DFT results

HfAgSi (space group P-6m2) by mBEEF -> volume per atom 16.7 Å3/atom
Ta₂Cu (space group I4/mcm) by PET-OMat-S (machine-learned potential) -> volume per atom 16.1 Å3/atom
Ti₂AgCuAl₂ (space group P-6m2) by DFT-r2SCAN -> volume per atom 15.6 Å3/atom
ScInZr₂N₄ (space group Cmmm) by MACE-MPA-0 (machine-learned potential) -> volume per atom 12.2 Å3/atom
TiPtS₄ (space group P-3m1) by r²SCAN+D3(BJ) -> volume per atom 19.1 Å3/atom
Ga4AlBN6 (space group R3), at 6 GPa by mBEEF (remark: doubtful: the pseudopotential, basis or grid may have caused an error) -> volume per atom 9.8 Å3/atom
ZrAuCd₂ (space group P4/mmm) by DFT-PBEsol -> volume per atom 19.6 Å3/atom
TaTi5C3N3 (space group P4mm) by DFT-r2SCAN -> volume per atom 10.0 Å3/atom